[SevenNet-l3i5 (machine-learned potential)] Ce6IrO12 (R-3): volume = 14.8 Å³/atom
[r²SCAN0] KGdSeS (P2/m): calculated band gap = 3.52 eV